According to PBEsol, the (010) surface of PtPdIn (C2/m) (4.1 Å film) has a surface formation energy of 1.55 J/m2. At the LDA level, the point defect Cd_Te⁰ (site 4 of 4) in CdZn₃Te₄ (#160) (32-atom cell, chemical potentials of the pure elements) (remark: doubtful: it includes the strain energy of another functional's geometry) shows a defect formation energy of 3.01 eV. At the r2SCAN level, TaNi₃ (10-10) (#194) (8.8 Å thick) shows an electron work function of 4.65 eV. According to optB88-vdW, the point defect Al_Cu⁰ (site 1 of 2) in Cu₃AlS₄ (#121) (40-atom cell, chemical potentials of the pure elements) (remark: doubtful: it includes the strain energy of another functional's geometry) has a defect formation energy of -2.74 eV. At the PBEsol level, the point defect Ptᵢ⁰ in La₃Pt₄Ge₄ (#71) (33-atom cell, chemical potentials of the pure elements) shows a defect formation energy of 0.03 eV. At the r2SCAN level, the (010) surface of Ca3Pd2Au (Cmmm) (22.2 Å film) shows a near-Fermi-level density of states (DOS, window half-width ≈ 0.2 eV) of 0.344 states/eV per atom. According to r2SCAN, Sr4Zn3F14 (P-62m) has a calculated largest eigenvalue gap in the neighborhood of the Fermi level of 5.654 eV and a calculated energy gap between occupied and unoccupied states of 5.654 eV. According to PBEsol, MoIr₂ (001) (#141) (17.3 Å thick) has a near-Fermi-level density of states (DOS, window half-width ≈ 0.2 eV) of 0.787 states/eV per atom. According to r²SCAN+rVV10, YRhBC (P4/nmm) has a near-Fermi-level density of states (DOS, window half-width ≈ 0.4 eV) of 0.425 states/eV per atom. According to r2SCAN, Mg₂Pt₉Sb (#123) has a cell length a of 3.953 angstrom and a c-axis lattice parameter of 11.98 angstrom. At the r2SCAN level, PdAuIn₂ (110) (#225) (7.0 Å thick) shows a near-Fermi-level density of states (DOS, window half-width ≈ 0.2 eV) of 0.299 states/eV per atom. According to vdW-DF2, the point defect Na_Ba in rhombohedral double perovskite Ba₂BiTaO₆ (site fraction 1/6) (remark: doubtful: the moment doesn't fit the electron count, so bands are partly filled on this k-mesh) has a cell spin magnetic moment of 0.750 μB and a maximum local spin moment of 0.121 μB. According to TPSS, the point defect V_Si⁰ (site 13 of 13) in GeSi₁₃ (#8) (supercell size: 28 atoms, chemical potential limit: Ge-rich) (remark: doubtful: it includes the strain energy of another functional's geometry) has a defect formation energy of 3.34 eV. According to mTASK, the point defect V_S⁰ in Rb₄SSe (#166) (24 atoms per supercell) has a calculated largest eigenvalue gap in the neighborhood of the Fermi level of 2.890 eV and a calculated energy gap between occupied and unoccupied states of 2.691 eV. At the HSE06 level, SrPtZn (11-20) (#187) (10.8 Å thick) shows a near-Fermi-level density of states (DOS, window half-width ≈ 0.2 eV) of 0.329 states/eV per atom. According to LDA, Ge₂SbAsF₁₀ (#1) (remark: doubtful) has an electron band mass of 1.15 mₑ. At the r2SCAN level, the point defect Sc_La (next to 3 H) in La₂Se₂HF (#187) (site fraction 1/8) shows a cell length a of 4.136 angstrom, a c-axis lattice parameter of 8.108 angstrom, an average of the 3 shortest interatomic distances from the doping site of 2.119 angstrom and a relative change in volume per atom of -2.688 %. According to r²SCAN+D3(BJ)-ATM, Mo substituting for V (site 1 of 2) in LiPVO4F (P-1) (25% Mo) (remark: doubtful: differences from other cells or methods may come from unequal k-meshes, smearings or other settings) has a maximum local spin moment of 1.937 μB. At the r2SCAN level, CrMoFe₈Rh₂ (#115) (remark: doubtful) shows a cell volume per atom of 12.9 Å³/atom. According to r2SCAN, a neutral N interstitial in Ca3IrSn3 (P-1) (28-atom cell) has a maximum change in position of a host atom of 0.272 angstrom. At the v2-sregTM level, Y₂HfGa₂ (100) (#127) (7.3 Å thick) shows a calculated E_g of 0.00 eV. At the PBEsol+SOC level, GdY₂Zn₆Al₆ (#69) shows a near-Fermi-level density of states (DOS, window half-width ≈ 0.4 eV) of 0.376 states/eV per atom, a maximum local spin moment of 6.782 μB and a magnitude of the largest atomic orbital magnetic moment of 0.060 μB. At the HSE06 level, Cd₃HgSn₂Si₂P₈ (#5) (remark: doubtful: it includes the strain energy of another functional's geometry) shows an E_mix (ref. Hg₂SnSiP₄ and Cd₂SnSiP₄, both Ama2) of -0.242 meV/atom. According to r2SCAN, CrRu₃Pt₂ (#6) (remark: doubtful) has an E_mix (ref. CrRu₅ and CrPt₅, both P-62m) of 19.08 meV/atom. At the AM05 level, the point defect Ru_Zn⁰ in RuCu₃Zn₄ (#123) (32 atoms per supercell) shows a near-Fermi-level density of states (DOS, window half-width ≈ 0.4 eV) of 0.419 states/eV per atom. According to SOGGA, HfCu3 (Pmmn) has a near-Fermi-level density of states (DOS, window half-width ≈ 0.4 eV) of 0.462 states/eV per atom. According to HSE06, the point defect V_Pd⁰ in SrMgPd₂Ga (#119) (25 atoms per supercell) has a near-Fermi-level density of states (DOS, window half-width ≈ 0.4 eV) of 0.401 states/eV per atom. At the r2SCAN level, Zr3N2 (R-3c) shows a cell volume per atom of 14.5 Å³/atom. At the HSE06 level, RbMgSb (100) (#129) (21.8 Å thick) shows an ionization potential of 3.72 eV. According to OFR2, the point defect Rh_Co in ZrIrCo₄ (#216) (site fraction 1/16) (remark: doubtful: it includes the strain energy of another functional's geometry) has a substitution energy of 0.18 eV. According to HSE12, Cs₂In₂As₂O (#12) (remark: doubtful) has a hole eff. mass (directional harmonic avg.) of 0.725 mₑ. At the vdW-DF3-opt2 level, ScCo₆Ge₄Si₂ (10-11) (#191) (11.2 Å thick) shows a near-Fermi-level density of states (DOS, window half-width ≈ 0.2 eV) of 0.664 states/eV per atom.